Simulation summary

With DD-RSH-CAM, we obtain for Li replacing Zr in polar orthorhombic O₂Zr a nearest-neighbor Li-O distance (charge state +2) of 1.93 angstrom, an off-center distance of the Li dopant, charge state +2 of 0.63 angstrom and an off-center distance of the Li dopant, charge state +1 of 0.38 angstrom.
Calculations on Li replacing Zr in ordered Hf₀.₅Zr₀.₅O₂ (P2₁, #4) (atomically ordered alloy) with DFT-r2SCAN yield a nearest-neighbor Li-O distance (charge state +2) of 1.92 angstrom, an off-center distance of the Li dopant, charge state +2 of 0.59 angstrom, a nearest-neighbor Li-O distance (charge state +1) of 1.95 angstrom, an off-center distance of the Li dopant, charge state +1 of 0.47 angstrom, a nearest-neighbor Li-O distance (charge state -1) of 1.94 angstrom and an off-center distance of the Li dopant, charge state -1 of 0.33 angstrom.